DFT results

Compound & Symmetry & Case & Theory & Remark & Result \\
\hline
O atom loss on electron ionization of gas-phase InO$_{2}$ (giving the loosely bound complex InO⁺ and 2e⁻) & - & - & r2SCAN-D4//ωB97X-D3(BJ) & not checked against measurements & thermochemical onset at 0 K 11.90 eV \\
MoO$_{2}$Br$_{2}$ + SiH$_{3}$ → MoO$_{2}$Br + SiH$_{3}$Br reaction with all species adsorbed on the Si-terminated (112) surface of the tetragonal phase of MoSi$_{2}$ & - & - & harmonic transition-state theory on RPBE//rev-vdW-DF2 & the surface itself rearranges & log10 of the reverse rate constant in s⁻¹ at 300 °C, per site at unit coverages 1.4 \\
a-SiO$_{2}$ with CH$_{3}$ bonded to surface Si at 4.1 groups/nm² & - & C atom (in C5H10O2; bonded to 4 C) of reacted tBuCOOH (turned into C6H13O2 (with CH3 from the slab, on Si)), coverage = 0.69/nm2 & HSE06 ΔSCF on r2SCAN+rVV10 geometries & not checked against measurements; one small patch, and a learned potential made the glass; other products may be lower & core-level C 1s binding-energy shift (relative to C bonded to 4 C in gaseous tBuCOOH) -1.37 eV \\
clean (110) facet of W & - & reaction Ru(EtCp)2 → Ru(EtCp)* + EtCp* (Ru(EtCp)2 = bis(ethylcyclopentadienyl)ruthenium) at a full inhibitor layer of pyridine (bound by pyridine → C5H4N* + ½ H2; 4.7 per nm²), in-plane cell area 1.48 nm² & optB88-vdW//r2SCAN+rVV10 & not checked against measurements; from a constrained structure, not a true saddle; the inhibitors move aside, over an unknown barrier & TS energy relative to separated reactants 7.24 eV; surface reaction barrier starting from the adsorbed state 8.13 eV; E$_{TS}$(inhibited) − E$_{TS}$(uninhibited), each at its best site 10.00 eV \\
Rh$_{3}$Ti & Pm-3m & - & TASK & not checked against measurements & G/A (ballistic) across (001) 1.08 ×10¹⁵ S/m²; G/A (ballistic) across (110) 1.07 ×10¹⁵ S/m²; G/A (ballistic) across (111) 1.10 ×10¹⁵ S/m²; ⟨G/A⟩ in the ballistic limit, averaged over all plane normals 1.08 ×10¹⁵ S/m² \\
the reaction CH2CHCH* → CHCHCH* + H* on Si-terminated IrSi(011) (axes b < a < c) & - & - & harmonic transition-state theory on RPBE//rev-vdW-DF2 & - & decadic logarithm of the forward rate coefficient in s⁻¹ at 200 °C 7.0; decadic logarithm of the forward rate coefficient in s⁻¹ at 300 °C 8.1; decadic logarithm of the forward rate coefficient in s⁻¹ at 400 °C 8.9; log10 of the reverse rate constant in s⁻¹ at 300 °C, per site at unit coverages 8.6 \\
CH$_{3}$C(CH$_{2}$)CH$_{3}$* → CH$_{3}$C(CH$_{2}$)CH$_{2}$* + H* on Mo(110) & - & - & r2SCAN+rVV10//rev-vdW-DF2 & not checked against measurements & reaction energy at infinite separation of the adsorbed species -1.02 eV \\
CH$_{3}$NCH* → CH$_{3}$N* + CH* on TiSi$_{2}$(021) (C49, Si-term., a < c < b) & - & - & harmonic transition-state theory on r2SCAN+rVV10//rev-vdW-DF2 & the same calculation in rev-vdW-DF2 missed its lab check on barriers & decadic logarithm of the forward rate coefficient in s⁻¹ at 200 °C 5.4; decadic logarithm of the forward rate coefficient in s⁻¹ at 300 °C 6.7; decadic logarithm of the forward rate coefficient in s⁻¹ at 400 °C 7.6; log10 of the reverse rate constant in s⁻¹ at 300 °C, per site at unit coverages -3.9 \\
CoSi & P213 & Zr on Co's site & PBEsol + defect scattering theory & not checked against measurements; only the initial slope, as a whole at.% may add far less; may not be converged with the cell's size; it's magnetic in only some functionals & dρ_0/dc (c → 0) 2830 μΩ cm per at.% \\
dissociative ionization of gas-phase ZnCl(NH$_{2}$) by electron impact to give Zn(NH$_{2}$)⁺ + Cl + 2e⁻ & - & - & PBE0-D3(BJ)//ωB97X-D3(BJ) & not checked against measurements & thermochemical onset at 0 K 12.54 eV \\
bare TiN(100) & - & reaction C4H9S* + H2 → BuSH + H* at a full inhibitor layer of butanethiol (bound by BuSH → C4H9S* + ½ H2; 5.6 per nm²), 1.78 nm² cell & r2SCAN+rVV10 & an unconfirmed saddle & H–S separation at the saddle point for the bond that forms 1.40 Å; H-H separation in the transition state, bond broken in the reaction 1.43 Å; shorter of the two scissile sulfur–titanium bond distances at the transition state 2.65 Å; sulfur–titanium distance in the transition state for the longer of the two such bonds broken in the reaction 3.67 Å; lower bound on ν$_{imag}$ of the transition state 62 cm^-1 \\
InGaZnO$_{4}$ (amorphous, quench rate = 270 K/ps) & - & O atom (bonded to 2 Ga and 1 Zn at 1.83 to 2.03 Å), quenched, defect-free, sample ID 8 & HSE06 on r2SCAN geometries & such values missed their lab check; a learned potential made the glass & electric quadrupole coupling constant C_Q of the O-17 nucleus 4.34 MHz \\
4H-silicon carbide & - & C-Ti pair (C$_\text{Si}$–Ti$_\text{Si}$), 4H polytype, charge 0, C1 symmetry, local vibrational mode: the 2nd highest of 5 found about its light atoms, mostly of atoms other than the defect's C, in a phonon gap & PBEsol at r2SCAN's lattice & its lab check passed, but had no case like this; the defect has a further local mode, which wasn't calculated & wave number within the harmonic approximation 694 cm^-1 \\
the gas-phase dissociation W(O)Me → WMe + O & - & - & r2SCAN-D4//ωB97X-D3(BJ) & not checked against measurements & D_0 7.38 eV \\
bare, unpassivated (110) RuAl & - & intact adsorbed NH2, coverage = 1.00/nm2 & r2SCAN on r2SCAN+rVV10 geometries & - & Φ (with adsorbate) 4.35 eV \\
gaseous TaPhF4 & - & name: tetrafluoro(phenyl)tantalum & B2GP-PLYP-D3(BJ)//ωB97X-D3(BJ) & not checked against measurements & ionisation energy (vertical) 9.78 eV; adiabatic ionization energy (AIE) 9.36 eV; vertical electron affinity 0.65 eV; adiabatic electron affinity (EA_a) 1.08 eV; anion VDE 1.46 eV \\
Si$_{36}$N$_{22}$C$_{28}$H$_{54}$ model of a-SiCN:H at 39 at% H & - & reaction Si-N + HCl → Si-Cl + H-N of one molecule with one Si-N bond, at one 1.77 Å bond picked for a low transition state, with the attacked Si bonded to 1 H, 1 N and 2 C, and the leaving N to 1 H and 2 Si at angles of 114° and 121° to the bond & PBE0-D3(BJ) on r2SCAN+rVV10 geometries & the same calculation in r2SCAN+rVV10 missed its lab check on reaction energies; the glass is a bond-switching model & product-state energy with the free molecule plus empty glass as the zero of energy (negative = more stable) -1.68 eV \\
perovskite SrTiO3 with 1 Mg for Sr in 8 formula units & - & stress-free, space group Amm2, pseudocubic axes a ≤ b ≤ c, single domain at 0 K and fixed strain & LDA & the same calculation in r2SCAN+rVV10 missed its lab check; the cell is polar, so this may be a frozen ferroelectric's response; omits the quantum motion that keeps real SrTiO3 non-polar & average total (electronic + ionic) dielectric constant 81.1; total (electronic + ionic) dielectric constant along a 134; static dielectric constant along b 54.5; zero-frequency relative permittivity for E ∥ c 54.5 \\
an isolated pair of neutral I and Pt atoms & - & lowest electronic state found, relative to the separate atoms & scalar-relativistic r2SCAN & not checked against measurements; lacks spin-orbit coupling, which matters here & interatomic potential at 1.2 Å 136.1 eV; interatomic potential at 1.3 Å 86.62 eV; interatomic potential at 1.4 Å 54.33 eV; interatomic potential at 1.5 Å 33.48 eV; interatomic potential at 1.6 Å 19.93 eV; interatomic potential at 1.8 Å 5.389 eV \\
reaction 21 CuAl2(s) + Cu(hfac)2(g) → 4/3 Al2O3(s) + 10/3 Al4C3(s) + 4 AlF3(s) + 22 CuAl(s) + H2(g) & - & hfac: hexafluoroacetylacetonate & optB88-vdW//rev-vdW-DF2 & this method missed its lab check, putting depositions too far uphill & electronic energy of reaction -56.62 eV; free energy change of the reaction at 200 °C, 1 bar of each gas -54.59 eV; free energy change of the reaction at 300 °C, 1 bar of each gas -54.05 eV; free energy change of the reaction at 400 °C, 1 bar of each gas -53.50 eV \\
MgO & Fm-3m & Pt on Mg's site, charge +2, no free-carrier scattering & HSE06 (partly with r2SCAN force constants) + T-matrix and Boltzmann transport & the same calculation in r2SCAN missed its lab check on dopants that give free carriers; the defect's scattering is probably a little low & lattice thermal conductivity (LTC) with 1 × 10^17 defects/cm^3 at room temperature 54.8 W/(m·K); k$_{L}$ (300 K, defect conc. 1e18 cm⁻³) 54.4 W/(m·K); phonon thermal conductivity at room temperature and a defect density of 1 × 10¹⁹ cm⁻³ 51.2 W/(m·K); κ$_{ph}$ (T = 300 K, N$_{def}$ = 1 × 10²⁰ cm⁻³) 36.1 W/(m·K); phonon thermal conductivity at room temperature and a defect density of 1 × 10²¹ cm⁻³ 13.2 W/(m·K) \\
amorphous In-Ga-Zn oxide (In:Ga:Zn = 3:2:1) & - & O atom (bonded to 1 In and 2 Ga; 3.19 Å from the defect) at an O vacancy (charge +2; the missing O was bonded to 2 In and 1 Ga; nearest metals In at 2.0 Å, In at 2.4 Å, Ga at 2.6 Å, Ga at 3.0 Å and Ga at 3.4 Å) & r²SCAN & not checked against measurements; a learned potential made the glass; without the cell's charged background, about 0.2 eV higher per unit of positive charge; with the core hole its sign may differ & initial-state O 1s core-level binding energy shift relative to the O average in the defect-free film 0.70 eV; initial-state contribution to the O 1s binding energy shift, referenced to the same atom with no defect present -0.06 eV \\
clean (0001) facet of Ru & - & tetrakis(ethylmethylamido)hafnium adsorbed on a full inhibitor layer of butanal (bound by butanal → C4H7O* + ½ H2; 3.8 per nm²), in-plane cell area 1.57 nm² & r2SCAN+rVV10 & not checked against measurements & adsorption energy for molecular (undissociated) adsorption, negative if favourable -0.84 eV \\
gaseous AsH2(NEtMe) & - & - & PBE0-D3(BJ) & - & shortest As-H distance, centre to ligand 1.521 Å; max. As-H bond length (central atom to ligand) 1.540 Å; R(As-N), central atom-ligand 1.846 Å; partial charge on the central As from IAO population analysis 0.35 e; QTAIM charge on the central As 1.05 e \\